First-principles data

Compound  Symmetry  Functional  Average volume per atom [Å³/atom]
As5Te4  P-3m1  vdW-DF-cx  25
MnRhTe  F-43m  DFT-r2SCAN  19
Zr6CoSn2  P-62m  DFT-r2SCAN  21
PdGeTe  P213  r2SCAN+rVV10  21